Simulation summary

HSE06 (relaxed in HSE06) run on F on O's site in amorphous In-Ga-Zn oxide (In:Ga:Zn = 10:1:1), at an O site originally bonded to Ga at 1.87 Å, In at 2.19 Å, In at 2.31 Å, Fermi level at the conduction band minimum, against ½F2 and ½O2 (remark: a learned potential made the glass; not checked against measurements; one site in one model) finished: formation energy in charge state +1 = -1.34 eV
LAK on r2SCAN geometries run on non-crystalline In-Zn oxide of metal composition In:Zn = 1:2, In atom (neighbours O at 2.18, 2.21, 2.24 and 2.36 Å; H at 2.04 Å; nearest metal Zn at 2.98 Å; 2.04 Å from the defect) with the most spin in its sphere at an O vacancy holding one H (charge 0; as H on metal; the missing O was bonded to 1 In and 2 Zn; nearest metals Zn at 1.8 Å, Zn at 2.0 Å, In at 2.1 Å, In at 3.2 Å and Zn at 3.3 Å) (remark: a learned potential made the glass; it may ionize in a larger cell; this form is never the stable one in HSE06) finished: l = 0 component of the spin population in the atom's PAW augmentation sphere = 0.080 electrons, atomic p spin population (PAW sphere) = 0.045 electrons, d-orbital spin population in the atom's PAW sphere = 0.005 electrons
LAK + Boltzmann transport with a constant mean free path run on hexagonal LaRu3Si2 in P6/mmm, no. 191, r2SCAN structure (remark: the same calculation in r2SCAN missed its lab check; the mean Hall coefficient's sign depends on the scattering that is assumed; so anisotropic that a polycrystal's value can lie far from the mean) finished: ordinary R_H at 295 K (H ∥ a, low-field limit, negative if electron-like) = 2.36 ×10⁻¹⁰ m³/C, low-field ordinary R_H (295 K, H ∥ c) = -19.2 ×10⁻¹⁰ m³/C, ordinary Hall coefficient R_0 in the weak-field limit at 295 K, averaged over directions (negative for electron-like carriers) = -4.84 ×10⁻¹⁰ m³/C
harmonic transition-state theory on RPBE//rev-vdW-DF2 run on Mo(PF2)2(PF3)* → Mo(PF2)(PF3)* + PF2* on Mo(110) (remark: a ligand is bound by another atom than usual; further bonds break past the saddle) finished: 200 °C forward rate constant, log10(k/s⁻¹) = 6.4, 300 °C forward rate constant, log10(k/s⁻¹) = 7.5, 400 °C forward rate constant, log10(k/s⁻¹) = 8.3
r2SCAN+rVV10 run on hydrogenated amorphous silicon carbonitride (SiCN:H) with 39% H (modelled as Si36N22C28H54), reaction Si-C + H2O → Si-OH + H-C of one molecule with one Si-C bond, at one 1.9 Å bond picked as typical, with the attacked Si bonded to 1 N and 3 C, and the leaving C to 1 H and 3 Si at angles of 104°, 110° and 121° to the bond (remark: not checked against measurements; the glass is a bond-switching model) finished: energy of the pre-reaction complex relative to the gas-phase molecule and the bare glass = 0.00 eV
r2SCAN meta-GGA run on tetragonal O3SrTi, oxygen–titanium divacancy (V_O–V_Ti), charge -2, on the O site with 2 Ti at 1.96 Å and 4 Sr at 2.67 to 2.85 Å, atom: Sr with 12 O at 2.64 to 3.15 Å, 3.1 Å from the defect finished: Sr Bader charge q (ground state) = 1.62 e, change in Sr Bader charge relative to the perfect crystal = -0.01 e
harmonic transition-state theory on optB88-vdW//rev-vdW-DF2 run on surface step WF6* + SiH3* → WF5* + SiH3F* on the silicon-terminated (112) face of tetragonal WSi2 (remark: the same calculation in rev-vdW-DF2 missed its lab check on barriers; only an estimate, as no saddle converged) finished: common logarithm of the rate constant of the forward reaction in s⁻¹ per site, at 200 °C and unit coverages = 4.6, common logarithm of the rate constant of the forward reaction in s⁻¹ per site, at 300 °C and unit coverages = 5.8, common logarithm of the rate constant of the forward reaction in s⁻¹ per site, at 400 °C and unit coverages = 6.6, log10 of the site-normalized backward rate constant in s⁻¹ at unit coverages, 300 °C = 5.9
HSE06-D3(BJ)//r2SCAN+rVV10 run on NH2/NH-terminated amorphous Si3N4 (4.3 NH2/nm², 4.3 NH/nm²), HfCl4 adsorbed on a full inhibitor layer of HCOOH (bound by HCOOH + NH2* → CHO2* + NH3; 4.3 per nm²), 1.16 nm² cell (remark: not checked against measurements; one patch of a glass that a learned potential made; the slab has a lower form) finished: molecular adsorption energy (negative if bound) = -1.67 eV
r2SCAN ΔSCF on HSE06 geometries run on bilayer of a-HfO2 on top of a-InGa3Zn2O8, O atom (bonded to 1 Zn at 1.99 Å and 2 Hf at 1.99 to 2.14 Å; at the interface) in a stack (remark: atoms' shifts narrowly missed their lab check; one small model of the interface) finished: O 1s binding energy shift relative to the average inside the amorphous InGa3Zn2O8 = -0.82 eV
B3LYP-D4/C-PCM with 12 explicit outer waters run on [Ge(C3H4O3)(OH)2(H2O)] (solvent: water), trigonal bipyramidal, singlet, ligand bound by 1 alcohol O and 1 carboxyl O; ligand, in any protonation state: L-lactate finished: mean bond length from Ge to the ligand's alcohol O = 1.808 Å, average Ge–O(carboxyl) bond length = 1.936 Å, average Ge–O distance to the hydroxo ligands = 1.788 Å, ⟨r(Ge–OH2)⟩ = 1.938 Å, number of H-bonds donated to outer-shell waters = 4, total number of HBs accepted from the outer solvating waters = 4
DFT (PBEsol) run on O on N's site in a stack of amorphous HfO2 and amorphous SiO2 between TiN(001) electrodes with 1.7 more O per nm², 4.2 Å inside the electrode from interface 1 (with the amorphous HfO2), at a site bonded to 6 Ti, 8.6×10¹³ per cm² (remark: one site in one model) finished: Bader charge on O = -1.40 e
r2SCAN+rVV10 run on alpha-MoTe2, interstitial silicon (Si_i) finished: QTAIM charge of the Si atom with the defect in the +1 charge state = 0.59 e, QTAIM charge of the Si atom with the defect in the 0 charge state = 0.71 e
DFT-LDA run on antipolar o-ZrO2 (Pbca) with 3.12% of cation sites occupied by Al and 3.12% by Ta, stress-free, one quasi-random Zr30AlTaO64 cell (remark: not checked against measurements) finished: calculated band gap (counting any defect levels) = 3.53 eV
transition-state theory with Eckart tunneling on ωB97M-V//ωB97X-D3(BJ) run on gas-phase reaction Hf(CH3O)3Cp + cyclo[CH2SiH2CH2SiH2] → Hf(CH2SiH2CH2SiH2(cyclo[CHCHCHCHCH]))(CH3O)3, second reactant: a molecular model of a carbosilane ring of two Si; surface modeled: a low-k organosilicate (remark: not checked against measurements; another of the model's groups binds in the highest saddle, which may lie too low) finished: decadic logarithm of the reaction rate constant in cm³ per molecule per second at 100 °C in the high-pressure limit = -41.8, decadic logarithm of the reaction rate constant in cm³ per molecule per second at 200 °C in the high-pressure limit = -36.3, decadic logarithm of the reaction rate constant in cm³ per molecule per second at 300 °C in the high-pressure limit = -32.8, decadic logarithm of the reaction rate constant in cm³ per molecule per second at 400 °C in the high-pressure limit = -30.2
transition-state theory on r2SCAN+rVV10 with PBEsol's prefactor run on lone copper adatom at a close-packed step on Cu(100) whose edge has tungsten in every second site (remark: this method missed its lab check on barriers; the added element's arrangement is assumed; the prefactor is assumed, and may be tenfold off) finished: step-edge exchange rate per path for adatom descent at 25 °C = 3e+09 s⁻¹, step-edge exchange rate per path for adatom descent at 100 °C = 1.3e+10 s⁻¹, step-edge exchange rate per path for adatom descent at 250 °C = 6.5e+10 s⁻¹, step-edge exchange rate per path for adatom descent at 400 °C = 1.6e+11 s⁻¹
rev-vdW-DF2 run on bond scission in adsorbed SiHF yielding SiH* + F* on the Si/Ti-terminated (131) plane of the C54 polymorph of TiSi2 (Miller indices for a < b < c) (remark: this method missed its lab check; the saddle is mainly another motion than the bond's breaking) finished: E_a from the adsorbed reactant = 0.19 eV
HSE06 hybrid DFT run on V_N near the interface of SiO2 and Si3N4, with SiO2 on top, 3.1 Å into the amorphous Si3N4 from interface 1, at a site bonded to 3 Si (remark: one site in one model; the glass itself may hold the carrier; this method missed its lab check; includes rebonding) finished: ΔQ = (Σ m_i ΔR_i²)^½ between charge states +3 and +1 = 8.3 amu^½ Å
transition-state theory on ωB97M-V//r2SCAN+rVV10 run on amorphous SiO2 film surface with an areal OH density of 4.1/nm², reaction O-H* + GeCl4 → O-GeCl3* + HCl, 1.45 nm² cell, gas at 10 Pa (remark: r2SCAN+rVV10 missed its lab check on sticking probabilities; a higher saddle may lie on the way; one patch of a glass that a learned potential made; the adsorbed and transition states count from slightly different forms of the surface; the slab has a lower form) finished: log10(net TOF / s⁻¹) at 150 °C, without competing reactions = -6.2, log10(net TOF / s⁻¹) at 250 °C, without competing reactions = -5.1, log10(net TOF / s⁻¹) at 350 °C, without competing reactions = -4.3, log10(net TOF / s⁻¹) at 450 °C, without competing reactions = -3.8
LAK on r2SCAN geometries run on amorphous oxide with a metal composition of In:Ga:Zn = 4:2:3, O atom (bonded to 3 In at 2.08 to 2.15 Å), defect-free, quenched sample 1 (remark: such values missed their lab check; a learned potential made the glass) finished: oxygen-17 quadrupolar coupling C_Q = 5.72 MHz
DD-PBE0 on r2SCAN geometries run on an extra Al atom in amorphous Y2Si2O7, charge +1, mean over cells (remark: not checked against measurements; a learned potential made the glass; a lower path may be missing; charge or spin leaves the guest in some cells; an electronic state is unsure) finished: barrier for 10 Å migration out of its deepest site = 4.59 eV
r2SCAN meta-GGA run on a-InGaZnO4 (cooling rate 3 K/ps), O atom (bonded to 2 Ga and 1 Zn; 3.30 Å from the defect) at interstitial H (charge +1; as a hydroxyl; nearest metals Zn at 2.4 Å, Zn at 2.5 Å, In at 2.6 Å, Ga at 2.9 Å and In at 3.0 Å) (remark: such values missed their lab check; a learned potential made the glass; includes a lasting rearrangement of the glass) finished: oxygen-17 quadrupolar coupling C_Q = 5.10 MHz, η_Q = 0.75
B2GP-PLYP-D3(BJ)//ωB97X-D3(BJ) run on the gas-phase dissociation MoF5(NH2) → MoF5 + NH2 (remark: not checked against measurements) finished: ΔE_diss(0 K) = 2.33 eV
DLPNO-CCSD(T)/CBS//B3LYP-D4 plus ωB97M-V/SMD solvation with no outer waters run on formation of [VOF2(HF)2(H2O)]⁺ from [VOF2(HF)(H2O)2]⁺ and HF in aqueous solution with release of H2O (remark: not checked against measurements, and ωB97M-V/SMD's mean absolute error on binding constants is 8.1 log units) finished: common logarithm of the reaction equilibrium constant at 25 °C = -10.9
PBEsol on r2SCAN geometries run on amorphous Si3N4 with one added Co atom, charge +1, mean over cells (remark: not checked against measurements; a learned potential made the glass; the guest binds to a flaw of the glass in some cells; a lower path may be missing) finished: barrier for 10 Å migration out of its deepest site = 2.20 eV
transition-state theory on optB88-vdW//r2SCAN+rVV10 run on clean cobalt (0001) surface, reaction [C5H7O2]* + CoCp2 → C5H5* + [C5H7O2]Co(C5H5)* (CoCp2 = bis(cyclopentadienyl)cobalt) at a full inhibitor layer of acetylacetone (enol) (bound by Hacac → C5H7O2* + ½ H2; 2.7 per nm²), 1.47 nm² cell, gas at 10 Pa (remark: not checked against measurements; a structure isn't fully relaxed; from a constrained structure, not a true saddle; with estimated vibrations) finished: log10 of the rate constant from the adsorbed state in s⁻¹ at 250 °C = -22.7
r2SCAN+rVV10 run on the 180° domain wall on (100) in polar orthorhombic (Pca21) HfO2, with the tetragonal pattern kept and the polar layers shifted by half a cell, strained across the polar axis by 0% along a and -3% along b (remark: not checked against measurements) finished: calculated band gap (of a single domain, on the supercell's k-mesh) = 4.92 eV, calculated band gap (with the walls, on the supercell's k-mesh) = 4.95 eV, ΔE_VBM relative to a single domain = -0.01 eV, conduction band edge energy referenced to the single-domain conduction band edge = 0.02 eV
optB88-vdW//r2SCAN+rVV10 run on clean tungsten (110) surface, reaction HfCl4 → HfCl3* + Cl* at a full inhibitor layer of 1,3-diisopropylimidazol-2-ylidene (bound by IiPr → C9H15N2* + ½ H2; 1.3 per nm²), less one molecule per cell,, 1.48 nm² cell (remark: not checked against measurements; from a constrained structure, not a true saddle) finished: transition-state energy relative to the separated reactants = -2.43 eV, activation energy E_a referenced to the adsorbed state = 0.50 eV, ΔE_TS, inhibited minus uninhibited surface, each at its best site = 0.01 eV
detailed balance with unit sticking on optB88-vdW//rev-vdW-DF2 run on CH2NH adsorbed on Si-terminated HfSi(210) (axes b < c < a) (remark: the same calculation in rev-vdW-DF2 missed its lab check on binding energies) finished: log10 k_des (s⁻¹) at 200 °C = -1.3, log10 k_des (s⁻¹) at 300 °C = 2.0, log10 k_des (s⁻¹) at 400 °C = 4.3
r2SCAN-D4//ωB97X-D3(BJ) run on gas-phase ion-pair formation e⁻ + EtNH2 → CH3CHNH2⁺ + H⁻ + e⁻, parent molecule: ethylamine (remark: not checked against measurements) finished: minimum energy thermochemically required for the reaction at 0 K = 8.75 eV
r2SCAN+rVV10//rev-vdW-DF2 run on *CH2CHC(C)O + *O → *CHCHC(C)O + *OH on Ru(10-15) (remark: the same calculation in rev-vdW-DF2 missed its lab check) finished: activation barrier from reactants adsorbed at infinite separation = 1.84 eV
HSE06 hybrid DFT run on wurtzite AlN, aluminum vacancy (V_Al), charge 0, spin 3/2, about C3v symmetry, nucleus: N with 4 Al at 1.88 to 1.90 Å, 2.94 Å from the atom with the most spin, mean of 6 alike finished: ¹⁴N isotropic hyperfine coupling constant = 0.86 MHz, ¹⁴N anisotropic hyperfine constant b (A∥ = a + 2b) = 0.61 MHz, C_Q(¹⁴N) = 0.06 MHz, local spin population from Voronoi analysis = 0.030 electrons, local s-channel spin population (PAW-sphere projection) = 0.001 electrons, PAW-sphere p spin population of the atom = 0.022 electrons
DFT (PBEsol) run on Sr-substituted m-phase ZrO2 (P21/c) with a Sr cation fraction of 3.12% and a compensating O-vacancy fraction of 1.56%, clamped to the polar phase's (001) plane at +3% biaxial strain, in its own lowest orientation, one quasi-random Zr31SrO63 cell (remark: not checked against measurements) finished: shortest pseudocubic lattice parameter = 5.121 Å, intermediate pseudocubic lattice parameter = 5.207 Å, longest pseudocubic lattice constant = 5.425 Å